First-principles data

[MS1] RhHfAs in P-62m, #189, (10-10) facet, 22.9 Å thin film: electronic density of states near the Fermi level (within about 0.2 eV) = 0.430 states/eV per atom